Simulation summary

NaNiSO4F (space group C2/c), neutral F vacancy, 32-atom cell by r2SCAN+rVV10 (remark: not the ground state) -> net spin magnetic moment per cell 7 μ_B, maximum atom-resolved spin moment 1.726 μ_B
B2 ruthenium aluminide, manganese incorporated on the aluminum sublattice (Mn_Al), substitution level 1/16 by DFT-HSE06 (remark: doubtful) -> net spin magnetic moment per cell 0.452 μ_B
rock-salt lead selenide (space group No. 225), palladium incorporated on the lead sublattice (Pd_Pb), substitution level 1/16 by DFT-PBEsol (remark: doubtful) -> net spin magnetic moment per cell 0.249 μ_B, maximum atom-resolved spin moment 0.093 μ_B
rhombohedral KNbO3 (space group R3m), Cd substituting for Nb, 1 in 7 by DFT-PBEsol (remark: doubtful: the cell isn't fully relaxed) -> net spin magnetic moment per cell 1.014 μ_B, maximum atom-resolved spin moment 0.112 μ_B
cubic Hf3N4 (space group I-43d), Er substituting for Hf, 1 in 12 by DFT-PBEsol (remark: doubtful) -> net spin magnetic moment per cell 3.276 μ_B, maximum atom-resolved spin moment 2.842 μ_B
MgAg2SnS4 (space group No. 111), arsenic incorporated on the sulfur sublattice (As_S), substitution level 1/16 by BLYP -> net spin magnetic moment per cell 1 μ_B, maximum atom-resolved spin moment 0.437 μ_B
tetragonal silicon disulfide (space group No. 122), antimony incorporated on the silicon sublattice (Sb_Si), substitution level 1/8 by DFT-PBEsol (remark: doubtful) -> net spin magnetic moment per cell 0.105 μ_B, maximum atom-resolved spin moment 0.013 μ_B
TiCu3O4 (space group No. 10), neutral vacant copper site (Va_Cu) (site 1 of 3), periodic cell with 32 atoms by r2SCANh -> net spin magnetic moment per cell 3 μ_B, maximum atom-resolved spin moment 0.706 μ_B
V2CrGaO6 (space group R3), Ni substituting for V (site 1 of 2), 1 in 8 by r2SCAN+rVV10 -> net spin magnetic moment per cell 3 μ_B, maximum atom-resolved spin moment 2.477 μ_B
Ca2CdO3 (space group No. 164), chlorine incorporated on the oxygen sublattice (Cl_O) (next to 3 Ca and 3 Cd), substitution level 1/12 by DFT-HSE06 (remark: doubtful) -> net spin magnetic moment per cell 0.500 μ_B, maximum atom-resolved spin moment 0.061 μ_B
lithium hexafluorotitanate (Li2TiF6) (space group No. 136), oxygen incorporated on the fluorine sublattice (O_F) (site 1 of 2), x_O = 8.33% by PBEsol+SOC -> net spin magnetic moment per cell 1 μ_B, maximum atom-resolved spin moment 0.715 μ_B, maximum absolute local orbital moment 0.013 μ_B
Ba2LaNbO6 (space group No. 148), neutral niobium-on-barium antisite (Nb_Ba), periodic cell with 30 atoms by DFT-PBEsol (remark: doubtful: the moment doesn't fit the electron count, so bands are partly filled on this k-mesh) -> net spin magnetic moment per cell 0.758 μ_B, maximum atom-resolved spin moment 0.349 μ_B
In8As3Sb5 (space group No. 160), neutral vacant indium site (Va_In) (site 6 of 8), periodic cell with 48 atoms by DFT (LDA) (remark: doubtful) -> net spin magnetic moment per cell 0.375 μ_B, maximum atom-resolved spin moment 0.071 μ_B
KIBr2 (space group No. 166), tellurium incorporated on the bromine sublattice (Te_Br), substitution level 1/14 by PBEsol+D3(BJ) -> net spin magnetic moment per cell 1 μ_B, maximum atom-resolved spin moment 0.295 μ_B
Hg2Zn2Se3Te (space group No. 115), neutral zinc-on-selenium antisite (Zn_Se) (next to 4 Zn), periodic cell with 32 atoms by vdW-DF2 (remark: doubtful: the moment doesn't fit the electron count, so bands are partly filled on this k-mesh) -> net spin magnetic moment per cell 0.551 μ_B, maximum atom-resolved spin moment 0.052 μ_B
lanthanum zirconate (La2Zr2O7) (space group No. 227), titanium incorporated on the lanthanum sublattice (Ti_La), substitution level 1/8 by DFT-r2SCAN -> net spin magnetic moment per cell 1 μ_B, maximum atom-resolved spin moment 0.673 μ_B
2H-tantalum disulfide (space group No. 194), gadolinium incorporated on the tantalum sublattice (Gd_Ta), x_Gd = 12.5% by HSE06+D3(BJ) -> net spin magnetic moment per cell 9 μ_B, maximum atom-resolved spin moment 6.871 μ_B
CsCOF3 (space group P21/c), neutral F vacancy (2-fold site), 24-atom cell by BLYP -> net spin magnetic moment per cell 1.001 μ_B, maximum atom-resolved spin moment 0.317 μ_B
NaAlPO4F (space group No. 15), neutral vacant fluorine site (Va_F), periodic cell with 48 atoms by DFT-r2SCAN -> net spin magnetic moment per cell 1 μ_B, maximum atom-resolved spin moment 0.050 μ_B
BeCd3Se4 (space group No. 215), thallium incorporated on the cadmium sublattice (Tl_Cd), substitution level 1/12 by r2SCAN+rVV10 -> net spin magnetic moment per cell 0.926 μ_B, maximum atom-resolved spin moment 0.178 μ_B
spinel FeV2O4, gold incorporated on the iron sublattice (Au_Fe), substitution level 1/4 by HISS -> net spin magnetic moment per cell 3 μ_B, maximum atom-resolved spin moment 4.044 μ_B
Ga3AlSe3S (space group No. 156), chlorine incorporated on the selenium sublattice (Cl_Se) (site 6 of 6), substitution level 1/18 by rVV10 (remark: doubtful) -> net spin magnetic moment per cell 0.245 μ_B, maximum atom-resolved spin moment 0.023 μ_B
Ga4Al2PSb5 (space group No. 156), germanium incorporated on the gallium sublattice (Ge_Ga) (site 4 of 4), substitution level 1/12 by DFT-r2SCAN (remark: doubtful: two programs disagree under PBEsol) -> net spin magnetic moment per cell 0.359 μ_B
Ba4HfO6 (space group No. 167), antimony incorporated on the hafnium sublattice (Sb_Hf), substitution level 1/4 by SOGGA -> net spin magnetic moment per cell 1 μ_B, maximum atom-resolved spin moment 0.209 μ_B